monoclinic ZrO2 (P21/c), N on O's site next to Nb on Zr's site, charge -1, spin 1/2, on the O site with 4 Zr at a mean 2.21 Å, about C1 symmetry / DD-PBE0 on HSE06 geometries / total spin population on the N atoms: 0.01 electrons / total spin population on the Nb atoms: 0.76 electrons / total spin population on the O atoms: 0.17 electrons / total spin population on the Zr atoms: 0.07 electrons